Relaxed structures from a DFT study of O on P's site at the Ga core of the 30° Shockley partial in GaP (F-43m)

They can include metastable forms and reference structures, such as a clean host or a free molecule. Learned potentials proposed many of the starting structures, and made any amorphous part.

The defect in the dipole's cell (Ga288OP287, charge +1), relaxed in r2SCAN:
576
Lattice="20.6184 -18.908 0.9328 19.5518 18.908 -0.8187 0 0 15.4207" pbc="T T T"
P 12.02 9.06 -0.362
Ga 27.629 9.826 -0.271
Ga 14.256 9.867 -0.265
P 14.27 12.251 -0.277
P 16.539 5.896 -0.185
Ga 25.441 6.68 -0.177
P 18.746 9.032 -0.169
P 25.417 9.033 -0.194
Ga 20.972 9.815 -0.155
Ga 16.524 12.989 -0.162
P 21.075 2.738 -0.061
Ga 16.603 3.539 -0.112
Ga 23.285 3.53 -0.074
P 23.228 5.887 -0.138
Ga 18.77 6.674 -0.147
P 20.975 12.175 -0.131
Ga 23.195 12.96 -0.149
P 23.216 15.319 -0.082
P 16.584 15.352 -0.091
Ga 18.827 16.139 -0.046
P 12.478 -0.444 0.142
Ga 14.634 0.395 0.054
Ga 21.195 0.382 0.05
Ga 25.846 -2.76 0.234
Ga 12.502 -2.81 0.28
P 30.449 -3.449 0.397
Ga 10.325 -6.061 0.455
Ga 30.422 -5.84 0.471
P 10.355 -3.746 0.458
P 8.079 -6.741 0.571
Ga 5.868 -2.791 0.685
Ga 32.72 -2.663 0.752
P 5.905 -0.413 0.817
Ga 3.754 0.422 0.917
P 39.591 -0.398 1.03
Ga 37.374 0.407 1.065
P 4.059 2.77 1.153
Ga 6.33 3.54 1.217
P 32.864 -0.345 1.335
P 6.388 5.902 1.317
Ga 33.166 3.648 1.501
P 33.203 5.984 1.514
Ga 8.643 6.659 1.495
Ga 10.9 9.857 1.547
P 9.216 -0.603 1.617
P 10.989 2.696 1.622
P 30.956 2.906 1.65
P 13.165 5.895 1.648
Ga 13.217 3.532 1.728
P 26.56 5.911 1.746
Ga 15.401 6.688 1.719
Ga 28.75 6.759 1.652
P 15.384 9.055 1.677
P 28.747 9.095 1.65
Ga 17.623 9.825 1.748
Ga 24.305 9.814 1.741
P 17.731 2.744 1.839
Ga 26.603 3.553 1.819
P 19.891 5.885 1.79
Ga 22.112 6.671 1.789
P 22.086 9.029 1.769
P 17.638 12.188 1.767
P 24.302 12.17 1.762
Ga 19.87 12.971 1.801
P 28.89 -0.39 1.947
P 24.404 2.746 1.861
Ga 19.953 3.528 1.855
P 19.919 15.333 1.873
Ga 22.146 16.13 1.87
P 15.662 -0.401 2.035
P 22.323 -0.409 1.989
Ga 11.309 0.372 1.995
Ga 17.874 0.39 1.994
Ga 24.523 0.389 1.975
P 18.01 -16.14 2.133
Ga 20.237 -15.347 2.091
P 20.245 -3.546 2.109
Ga 15.789 -2.76 2.135
Ga 22.469 -2.766 2.112
P 20.301 -12.985 2.169
Ga 15.876 -12.172 2.237
Ga 22.533 -12.2 2.177
P 22.558 -9.838 2.204
Ga 24.794 -9.058 2.245
Ga 18.1 -9.042 2.208
P 18.078 -6.685 2.191
P 24.788 -6.694 2.219
Ga 20.302 -5.905 2.173
P 13.583 -3.562 2.225
P 26.984 -3.541 2.203
Ga 29.213 -2.72 2.245
P 15.878 -9.82 2.255
Ga 13.624 -5.921 2.269
Ga 27.023 -5.906 2.285
Ga 9.198 -2.892 2.309
Ga 30.935 0.645 2.284
P 29.286 -9.867 2.385
Ga 11.428 -9.07 2.386
P 11.414 -6.722 2.406
P 31.544 -6.669 2.428
Ga 6.965 -5.962 2.513
Ga 33.797 -5.905 2.605
P 6.981 -3.61 2.559
Ga 7.209 0.388 2.628
P 33.849 -3.542 2.662
Ga 36.112 -2.776 2.79
P 2.72 -0.409 2.844
Ga 0.519 0.402 2.889
P 36.341 -0.416 3.011
P 7.498 2.706 3.133
Ga 34.163 0.372 3.174
P 34.255 2.762 3.365
Ga 9.78 3.441 3.475
P 9.777 5.83 3.454
Ga 32.101 6.742 3.459
P 12.02 9.036 3.498
Ga 29.884 3.711 3.586
P 29.863 6.031 3.567
Ga 12.016 6.658 3.553
Ga 14.265 9.817 3.603
Ga 27.635 9.846 3.595
P 14.29 12.182 3.607
P 14.355 2.741 3.7
P 27.732 2.762 3.73
Ga 16.592 3.53 3.743
P 16.531 5.89 3.665
P 23.233 5.892 3.719
Ga 18.764 6.671 3.706
Ga 25.445 6.69 3.676
P 18.745 9.031 3.679
P 25.422 9.045 3.663
Ga 20.973 9.819 3.697
P 20.985 12.181 3.719
Ga 16.531 12.961 3.702
Ga 23.209 12.97 3.704
P 21.08 2.742 3.796
Ga 23.289 3.534 3.78
P 16.588 15.322 3.779
P 23.261 15.335 3.768
Ga 18.825 16.123 3.819
P 19.014 -0.403 3.92
P 25.614 -0.409 3.932
Ga 14.483 0.39 3.932
Ga 21.218 0.386 3.91
Ga 27.802 0.381 3.883
P 21.334 -16.141 4.01
Ga 23.574 -15.345 4.021
Ga 19.127 -2.761 4.03
P 12.239 -0.419 4.04
Ga 16.911 -15.341 4.08
P 16.971 -12.98 4.146
P 23.645 -12.984 4.107
Ga 19.195 -12.195 4.106
P 19.208 -9.833 4.133
Ga 21.436 -9.052 4.128
P 21.42 -6.691 4.11
Ga 16.966 -5.906 4.121
Ga 23.651 -5.914 4.132
P 23.596 -3.554 4.063
P 16.913 -3.549 4.06
Ga 12.449 -2.773 4.141
Ga 25.823 -2.763 4.097
Ga 25.888 -12.205 4.168
P 25.921 -9.838 4.186
Ga 14.771 -9.047 4.196
P 14.749 -6.694 4.182
P 28.179 -6.674 4.236
P 30.448 -3.45 4.23
P 12.554 -9.831 4.287
Ga 28.166 -9.054 4.287
Ga 10.271 -5.903 4.324
Ga 30.42 -5.845 4.319
P 10.23 -3.512 4.33
P 8.067 -6.712 4.434
Ga 5.94 -2.792 4.533
Ga 32.745 -2.746 4.602
P 6.177 -0.424 4.63
Ga 3.925 0.394 4.745
Ga 31.013 0.635 4.772
P 39.598 -0.416 4.915
Ga 37.412 0.396 4.97
P 4.085 2.755 5.003
P 33.055 -0.425 5.077
Ga 6.345 3.525 5.06
P 6.395 5.892 5.162
Ga 33.203 3.619 5.314
Ga 8.645 6.654 5.344
P 33.22 5.961 5.358
Ga 10.899 9.847 5.399
P 10.945 2.669 5.503
P 31.002 2.882 5.458
P 13.153 5.871 5.511
Ga 28.756 6.748 5.511
P 15.391 9.02 5.541
P 28.749 9.087 5.511
Ga 13.196 3.503 5.595
Ga 26.606 3.553 5.636
P 19.888 5.888 5.644
P 26.56 5.911 5.6
Ga 15.398 6.659 5.579
Ga 22.109 6.672 5.642
P 22.081 9.029 5.625
Ga 17.627 9.806 5.604
Ga 24.3 9.812 5.597
P 17.651 12.166 5.623
P 24.293 12.166 5.624
P 17.732 2.747 5.692
P 24.407 2.746 5.716
Ga 19.953 3.53 5.708
Ga 19.879 12.964 5.655
P 19.937 15.326 5.724
Ga 22.16 16.133 5.713
P 15.68 -0.406 5.834
P 29.078 -0.346 5.782
Ga 17.885 0.391 5.82
Ga 24.524 0.389 5.847
P 22.322 -0.408 5.864
P 18.007 -16.146 5.986
Ga 20.232 -15.345 5.95
P 20.298 -12.984 6.026
Ga 22.529 -12.194 6.034
Ga 20.301 -5.906 6.034
P 13.585 -3.568 6.048
P 20.243 -3.547 5.973
P 27.003 -3.527 6.048
Ga 15.79 -2.764 5.976
Ga 22.466 -2.766 5.975
Ga 11.179 0.362 6.045
Ga 15.884 -12.178 6.091
P 15.88 -9.824 6.116
P 22.557 -9.833 6.059
Ga 24.794 -9.053 6.102
Ga 18.102 -9.044 6.068
P 18.077 -6.686 6.053
P 24.792 -6.687 6.074
Ga 13.627 -5.926 6.111
Ga 27.031 -5.898 6.137
Ga 29.24 -2.698 6.086
P 29.284 -9.874 6.238
Ga 11.43 -9.08 6.218
P 11.417 -6.732 6.203
P 31.538 -6.68 6.279
Ga 6.955 -5.97 6.386
Ga 9.163 -2.889 6.379
Ga 33.798 -5.945 6.464
P 6.954 -3.624 6.456
P 33.851 -3.587 6.517
Ga 36.108 -2.796 6.652
P 2.756 -0.403 6.651
Ga 0.548 0.398 6.728
Ga 7.079 0.405 6.683
P 36.318 -0.434 6.885
Ga 34.15 0.413 6.975
P 7.461 2.734 7.011
P 9.157 -0.597 7.062
P 34.259 2.765 7.217
Ga 9.757 3.46 7.346
P 9.768 5.843 7.314
Ga 32.117 6.706 7.315
Ga 29.888 3.63 7.383
P 29.884 5.97 7.412
Ga 12.012 6.662 7.41
P 12.019 9.04 7.355
P 16.536 5.896 7.529
Ga 25.439 6.68 7.528
P 18.743 9.031 7.543
P 25.414 9.033 7.517
Ga 14.271 9.802 7.457
Ga 27.626 9.827 7.452
P 14.305 12.159 7.458
P 14.377 2.74 7.555
P 27.721 2.78 7.574
Ga 16.601 3.54 7.6
Ga 23.285 3.531 7.632
P 23.226 5.888 7.574
Ga 18.767 6.674 7.564
Ga 20.969 9.815 7.555
P 20.974 12.173 7.582
Ga 16.543 12.948 7.552
Ga 23.193 12.959 7.563
P 16.623 15.305 7.617
P 23.216 15.318 7.632
Ga 27.893 0.432 7.67
P 21.074 2.74 7.651
Ga 18.85 16.124 7.669
P 18.981 -0.401 7.782
P 25.696 -0.4 7.77
Ga 14.631 0.395 7.766
Ga 21.198 0.383 7.773
P 21.331 -16.145 7.866
Ga 16.924 -15.354 7.941
Ga 23.574 -15.35 7.87
P 16.896 -3.547 7.919
P 23.614 -3.545 7.918
Ga 19.113 -2.76 7.888
Ga 25.847 -2.76 7.946
P 12.476 -0.444 7.853
P 16.972 -12.991 8.003
P 23.643 -12.989 7.956
Ga 19.193 -12.199 7.965
Ga 25.889 -12.218 8.018
P 19.211 -9.837 7.99
P 25.918 -9.848 8.039
Ga 21.439 -9.051 7.986
P 14.734 -6.696 8.041
P 21.428 -6.689 7.966
Ga 16.953 -5.907 7.979
Ga 23.66 -5.908 7.988
Ga 12.501 -2.81 7.992
P 12.542 -9.842 8.146
Ga 14.761 -9.054 8.053
Ga 28.161 -9.064 8.141
P 28.169 -6.686 8.09
P 30.419 -3.485 8.08
Ga 10.322 -6.059 8.17
Ga 30.409 -5.87 8.172
P 10.352 -3.745 8.171
P 8.076 -6.74 8.289
Ga 5.867 -2.79 8.399
Ga 32.704 -2.818 8.425
P 5.904 -0.414 8.535
Ga 3.753 0.421 8.639
P 32.937 -0.472 8.783
P 39.616 -0.414 8.772
Ga 37.397 0.375 8.836
P 4.058 2.769 8.868
Ga 6.329 3.539 8.93
P 6.387 5.902 9.029
Ga 30.987 0.606 9.199
Ga 33.249 3.521 9.235
P 33.225 5.89 9.223
Ga 8.642 6.658 9.207
P 9.215 -0.602 9.327
P 10.989 2.695 9.335
P 30.99 2.889 9.327
Ga 10.897 9.855 9.258
Ga 13.217 3.53 9.442
P 13.165 5.892 9.364
Ga 15.403 6.679 9.442
Ga 28.766 6.723 9.353
P 15.388 9.041 9.413
P 28.753 9.068 9.36
Ga 26.599 3.556 9.495
P 19.887 5.887 9.502
P 26.563 5.91 9.452
Ga 22.108 6.673 9.498
P 22.083 9.03 9.481
Ga 17.626 9.818 9.468
Ga 24.302 9.814 9.452
P 17.642 12.178 9.494
P 24.299 12.17 9.475
Ga 19.872 12.966 9.519
P 17.728 2.745 9.552
P 24.408 2.743 9.566
Ga 19.95 3.53 9.565
P 19.923 15.326 9.597
Ga 22.147 16.128 9.588
P 15.658 -0.402 9.746
P 22.352 -0.406 9.704
P 28.988 -0.394 9.684
Ga 11.308 0.372 9.706
Ga 17.869 0.39 9.706
Ga 24.567 0.387 9.685
Ga 20.219 -15.358 9.814
P 20.249 -3.548 9.822
Ga 15.787 -2.761 9.846
Ga 22.474 -2.765 9.827
P 17.989 -16.167 9.858
P 20.293 -12.996 9.883
Ga 22.527 -12.204 9.891
P 22.556 -9.84 9.916
Ga 18.096 -9.055 9.921
P 18.077 -6.694 9.903
P 24.794 -6.689 9.93
Ga 20.301 -5.908 9.886
P 13.581 -3.565 9.936
P 27.005 -3.532 9.908
Ga 15.877 -12.203 9.951
P 15.875 -9.844 9.967
Ga 24.794 -9.055 9.957
Ga 13.621 -5.924 9.979
Ga 27.034 -5.9 9.997
Ga 9.195 -2.89 10.021
Ga 29.256 -2.752 9.974
P 29.284 -9.868 10.096
Ga 11.429 -9.079 10.095
P 11.413 -6.73 10.116
P 31.542 -6.671 10.133
Ga 6.961 -5.96 10.226
Ga 33.805 -5.951 10.301
P 6.979 -3.609 10.273
P 33.876 -3.614 10.328
Ga 7.213 0.39 10.341
Ga 36.132 -2.821 10.473
P 2.72 -0.41 10.571
Ga 0.516 0.395 10.626
P 36.23 -0.458 10.714
P 7.502 2.709 10.845
Ga 33.883 -0.11 11.036
Ga 36.382 3.467 10.993
P 34.184 2.509 11.139
Ga 9.783 3.444 11.187
P 9.779 5.835 11.166
Ga 32.12 6.704 11.151
P 12.02 9.047 11.211
Ga 29.854 3.631 11.279
P 29.885 5.966 11.265
Ga 12.017 6.666 11.265
Ga 14.26 9.839 11.328
Ga 27.636 9.838 11.297
P 14.28 12.21 11.335
P 14.355 2.741 11.412
P 27.7 2.78 11.439
P 16.532 5.89 11.386
P 23.231 5.891 11.426
Ga 18.764 6.672 11.421
Ga 25.443 6.687 11.382
P 18.745 9.031 11.399
P 25.421 9.042 11.37
Ga 20.972 9.818 11.412
P 20.985 12.18 11.437
Ga 16.526 12.973 11.422
Ga 23.208 12.969 11.417
P 21.08 2.741 11.502
Ga 16.592 3.53 11.459
Ga 23.288 3.535 11.485
P 16.573 15.331 11.505
P 23.261 15.334 11.484
Ga 18.808 16.125 11.531
P 19.014 -0.405 11.625
P 25.689 -0.405 11.642
Ga 14.481 0.39 11.643
Ga 21.22 0.385 11.611
Ga 27.877 0.443 11.601
P 21.33 -16.146 11.728
Ga 23.571 -15.343 11.735
Ga 19.125 -2.763 11.739
P 23.647 -12.981 11.819
Ga 19.167 -12.228 11.819
P 19.197 -9.857 11.844
Ga 21.428 -9.062 11.839
P 21.422 -6.696 11.821
Ga 16.962 -5.912 11.83
Ga 23.656 -5.913 11.843
P 16.911 -3.553 11.769
P 23.613 -3.549 11.775
Ga 25.849 -2.767 11.808
P 12.237 -0.42 11.751
P 16.939 -13.047 11.86
Ga 25.891 -12.196 11.879
P 25.932 -9.824 11.896
Ga 14.768 -9.059 11.902
P 14.746 -6.704 11.89
P 28.211 -6.638 11.943
P 30.552 -3.348 11.922
Ga 12.448 -2.773 11.85
P 12.554 -9.861 11.987
Ga 28.18 -9.028 11.996
Ga 10.268 -5.903 12.03
Ga 30.464 -5.771 12.021
P 10.229 -3.512 12.039
P 8.068 -6.719 12.14
Ga 32.895 -2.352 12.107
Ga 5.939 -2.79 12.246
P 6.183 -0.423 12.343
Ga 3.933 0.395 12.458
P 39.53 -0.411 12.628
Ga 37.311 0.383 12.674
P 4.091 2.758 12.711
Ga 6.35 3.532 12.769
P 6.401 5.901 12.872
Ga 33.229 3.603 13.016
P 33.217 5.95 13.065
Ga 8.651 6.669 13.053
Ga 10.906 9.884 13.106
P 10.948 2.672 13.214
P 30.978 2.974 13.222
P 13.155 5.877 13.222
Ga 28.761 6.729 13.207
P 28.752 9.072 13.206
Ga 13.198 3.507 13.306
P 26.558 5.913 13.306
Ga 15.396 6.673 13.296
P 15.386 9.04 13.261
P 22.084 9.027 13.336
Ga 17.625 9.818 13.321
Ga 24.302 9.809 13.307
P 17.643 12.179 13.343
P 24.295 12.164 13.334
P 17.734 2.745 13.402
P 24.398 2.744 13.421
Ga 19.955 3.529 13.417
Ga 26.588 3.562 13.373
P 19.891 5.886 13.355
Ga 22.111 6.67 13.353
Ga 19.873 12.969 13.368
P 19.926 15.332 13.437
Ga 22.152 16.135 13.424
P 15.68 -0.408 13.542
Ga 17.884 0.389 13.525
Ga 24.525 0.388 13.538
Ga 31.033 0.72 13.547
P 22.323 -0.41 13.557
P 29.02 -0.373 13.569
O 32.658 0.012 13.606
P 17.988 -16.16 13.708
Ga 20.215 -15.349 13.659
P 20.292 -12.988 13.737
Ga 22.525 -12.194 13.743
Ga 20.3 -5.908 13.742
P 20.245 -3.548 13.68
Ga 15.789 -2.766 13.685
Ga 22.468 -2.767 13.681
Ga 15.879 -12.183 13.794
P 15.877 -9.829 13.822
P 22.558 -9.832 13.769
Ga 18.098 -9.048 13.775
Ga 24.797 -9.049 13.811
P 18.076 -6.689 13.76
P 24.802 -6.682 13.783
Ga 13.626 -5.928 13.817
Ga 27.044 -5.892 13.846
P 13.585 -3.57 13.756
P 27.032 -3.52 13.762
Ga 29.297 -2.737 13.805
Ga 11.181 0.363 13.756
P 29.294 -9.853 13.947
Ga 11.429 -9.083 13.912
P 11.416 -6.735 13.905
P 31.544 -6.631 13.985
Ga 6.957 -5.971 14.091
Ga 33.766 -5.784 14.137
Ga 9.165 -2.889 14.088
P 6.957 -3.625 14.165
P 33.789 -3.372 14.157
Ga 36.064 -2.734 14.36
P 2.745 -0.401 14.352
Ga 0.533 0.401 14.416
Ga 7.086 0.408 14.392
P 36.128 -0.365 14.578
P 7.465 2.738 14.72
P 9.16 -0.597 14.773
Ga 33.931 0.53 14.866
P 34.241 2.856 14.975
P 9.772 5.852 15.021
Ga 32.103 6.735 15.013
Ga 9.761 3.467 15.054
P 29.868 6.006 15.135
Ga 12.015 6.676 15.117
Ga 29.849 3.677 15.188
P 14.379 2.74 15.264
P 27.698 2.782 15.296
Ga 27.815 0.429 15.448
P 18.98 -0.403 15.485
P 25.637 -0.404 15.476
P 21.336 -16.143 15.566
Ga 23.578 -15.346 15.574
P 16.896 -3.545 15.626
P 23.613 -3.548 15.624
Ga 19.113 -2.76 15.594
Ga 16.92 -15.326 15.657
P 16.972 -12.968 15.713
P 23.647 -12.985 15.663
Ga 19.195 -12.189 15.675
Ga 25.893 -12.212 15.726
P 19.213 -9.829 15.698
P 25.925 -9.841 15.748
Ga 21.441 -9.048 15.695
P 14.734 -6.69 15.748
P 21.428 -6.688 15.674
Ga 16.954 -5.905 15.686
Ga 23.66 -5.909 15.696
P 12.536 -9.82 15.845
Ga 14.76 -9.047 15.758
P 28.181 -6.671 15.804
Ga 28.168 -9.052 15.851
